| crystal | case | method | remark | result |
|---|---|---|---|---|
| subsurface interstitial O under the N-terminated ε-TaN(10-11) surface | the most weakly bound atom of an adsorbed layer of 9.5 O atoms/nm² (8 per cell), with the others left on the surface, most stable site up to 2.15 Å deep | rev-vdW-DF2 | this method missed its lab check on pure metals; the layer reconstructs the surface, and other reconstructions may be lower; a whole plane shifted sideways, so it may depend on the slab's size; reference state: metastable, as a structure with a displaced host atom lies lower | E − E(O on surface) -0.07 eV |
| rhodium cluster (n = 4) on a bare monoclinic-phase WO3(001) substrate | putative global minimum, unreacted with the surface | PBEsol | the same calculation in r2SCAN+rVV10 missed its lab check; an atom lies within the surface | detachment energy of one atom to an isolated adatom 1.13 eV |